{"formula": "intermetallic TiAg₃", "sg": "P6₃/mmc, hexagonal", "case": "(0001) plane strained biaxially by -1%", "xc": "HSE03", "remark": "doubtful", "V/N [Å³ per atom]": 17.5}
{"formula": "magnesium cadmium mercury sulfide MgCd₂HgS₄", "sg": "I-42m, tetragonal", "case": "(001) plane strained biaxially by -0.5%", "xc": "r2SCAN meta-GGA", "lattice parameter a [Å]": 5.797, "unit cell dimension c [Å]": 11.78, "density [g/cm³]": 4.850, "mean nearest-neighbour distance [Å]": 2.486, "minimum first-shell coordination distance d_min of Hg [Å]": 2.570, "maximum first-shell bond length around mercury [Å]": 2.570}
{"formula": "NaIn3", "sg": "I4/mmm", "xc": "WC", "V/N [Å³ per atom]": 24.7}
{"formula": "potassium calcium bromide", "sg": "Cmcm, orthorhombic", "case": "(001) plane strained biaxially by -2.25%", "xc": "WC", "E(ε) − E(0) [meV atom⁻¹]": 3.670, "mean in-plane stress σ∥ (positive = tensile) [GPa]": -0.868}
{"formula": "MgSb2O6", "sg": "P-31m", "experiment": "MgSb2O6 (bystromite, P42/mnm): refractive index 1.885 (at 589 nm)", "xc": "DFT (PBEsol)", "frequency of the lowest Γ-point optical mode (negative values denote imaginary frequencies) [cm⁻¹]": 116.5, "mean high-frequency relative permittivity": 3.892, "n_avg (long-wavelength limit, mean over directions)": 1.973, "extraordinary minus ordinary refractive index": -0.207}
{"formula": "strontium lanthanum silicide SrLaSi₂", "sg": "Cmcm, orthorhombic", "xc": "HSE06 hybrid DFT", "N(E) within ~0.2 eV of EF [states/eV per atom]": 0.477}
{"formula": "LiHTe", "sg": "P2₁/m, monoclinic", "xc": "DFT (PBEsol)", "V/N [Å³ per atom]": 18.8}
{"formula": "tantalum carbide Ta₃C₂", "sg": "R-3c, rhombohedral", "xc": "BLYP", "V/N [Å³ per atom]": 13.4}